First-principles data

[r2SCAN] Ru atom inserted into amorphous CaMgSi₂O₆, charge +1, mean over cells' lowest sites (remark: this method missed its lab check; a learned potential made the glass): nearest-neighbour distance from Ru = 2.10 angstrom